First-principles data

tetragonal Cs2KSnOF5 (I4mm), -0.8% [110] uniaxial strain by HSE06 → calculated electronic band gap 4.7 eV
CSe2 (Pnma) by HSE06+D3 → calculated electronic band gap 3.2 eV
rhombohedral AlBAs2 (R3m) by HSE06 → calculated electronic band gap 1.4 eV
triclinic FeRh2S4 (P-1), at the lattice parameters of FeRh2Se4 by LDA → calculated electronic band gap 0.0 eV
calcite-type FeBO3 (R-3c), +1% uniaxial strain along [0001] by r2SCAN+rVV10 → calculated electronic band gap 1.7 eV
monoclinic ordered Sn0.45Ge0.15Si0.4 (C2), -1% [001] uniaxial strain by HSE06 → calculated electronic band gap 0.4 eV
rhombohedral Cd3Y2O6 (R3m), at the lattice parameters of Mg3Y2O6 by HSE06 → calculated electronic band gap 2.2 eV
rhombohedral CaAgTeBr (R-3m) by LDA → calculated electronic band gap 1.7 eV
tetragonal Sr2Ca2AsBiO (I4mm) by PBEsol → calculated electronic band gap 0.8 eV
ε-tellurium tetraiodide, +1.2% biaxial strain parallel to (001) by HSE06+D3 (remark: doubtful: the step to a band edge, which was taken from another method's bands, may not hold here) → calculated electronic band gap 2.6 eV
rhombohedral Pb4MgSe3Te2 (R-3m) by HSE06 → calculated electronic band gap 0.8 eV
HfZrMo4O16 (C2), +1% biaxial strain in the (001) plane by GW (G0W0 from r2SCAN) → calculated electronic band gap 4.6 eV
monoclinic Ti3NbMn4 (C2/m) by r2SCAN+rVV10 → calculated electronic band gap 0.0 eV
HfZrO4 (Cmmm), +2.25% shear strain between [100] and [001] by SCAN0 → calculated electronic band gap 6.4 eV
monoclinic C20H14S2 (P21/c), at a pressure of 2 GPa by HSE06+D3 → calculated electronic band gap 1.6 eV
trigonal CoPtPd2Si5 (P3m1), -3% [0001] uniaxial strain by HSEsol+SOC → calculated electronic band gap 0.0 eV
tetragonal NbIrGa5 (P4/mmm), at a pressure of 5 GPa by HSE06 → calculated electronic band gap 0.0 eV
monoclinic AgCd2InSe4 (Cm), at the lattice parameters of AgCd2GaSe4 by mTASK → calculated electronic band gap 1.0 eV
tetragonal Zr2ScFe2Cu (I4mm), +2.4% biaxial strain parallel to (110) by GAM → calculated electronic band gap 0.0 eV
monoclinic GeCl3F3Si (C2/m) by HSE06+D3 → calculated electronic band gap 6.4 eV
trigonal TaSn3S7Te (P3m1) by HSE06+D3(BJ) → calculated electronic band gap 0.0 eV
tetragonal MgZnSiAl2 (I4mm), +1% [110] uniaxial strain by r2SCAN+D4 → calculated electronic band gap 0.0 eV
tetragonal LaIr2Zn2 (I4/mmm), under +1.8% shear between [100] and [001] by HSE06 → calculated electronic band gap 0.0 eV
rhombohedral NaSbSeTe (R3m) by B3PW91 → calculated electronic band gap 1.7 eV